Compound; Space group; Functional; Result; measured
Ca4FeO5; No. 12; r2SCAN+U+rVV10; "mass per unit volume 3.81 g/cm³; energy relative to competing phases 32 meV per atom"; -
BaAg2SiS4; No. 23; r2SCAN+rVV10; "mass per unit volume 4.67 g/cm³; energy relative to competing phases -28 meV per atom; cohesion energy 4.28 eV per atom"; -
AgBiS2; No. 152; r2SCAN+rVV10; "mass per unit volume 6.99 g/cm³; energy relative to competing phases -5 meV per atom; cohesion energy 3.30 eV per atom"; AgBiS2 (matildite, P-3m1): density = 6.9 g/cm³ (measured density)
Na3VSe4; No. 114; PBE; "mass per unit volume 3.54 g/cm³; energy relative to competing phases -34 meV per atom; cohesion energy 3.30 eV per atom"; -